Calculated properties

Compound	Space group	Case	Theory	Bulk modulus B [GPa]
Au$_3$Cu$_4$In$_2$	C2/m	-	SevenNet-l3i5 (machine-learned potential)	110
Au$_7$Ru	Fm-3m	-	PET-OMat-S (machine-learned potential)	149
AlC$_4$LiN$_4$	P-43m	-	PET-OMAD-S+D3(BJ) (machine-learned potential)	32
Cu3NbS4	I-42m	on the lattice of Cu3NbSe4	DFT-PBEsol	36
K2HfRuO6	Fm-3m	-	DFT-r2SCAN	179
CdCu$_2$SeSnTe$_3$	Aem2	-	MACE-MPA-0 (machine-learned potential)	42
CSc$_2$SiY	P4/mmm	-	DFT-r2SCAN	104
SnPtSSe3	Pm	-	HSE06+D3	36
Ag$_3$Ga$_2$S$_6$Tl	I-4	on the lattice of Ag3TlGa2Se6	PET-OMAD-S (machine-learned potential)	30
AgAsNa$_2$S$_4$	I-4	-	PET-MAD-S 1.6 (machine-learned potential)	32
Co$_4$Fe$_2$Pd	R3m	-	EAM (force field)	154
AlAuNb	P6$_3$/mmc	-	DFT-HSE06	172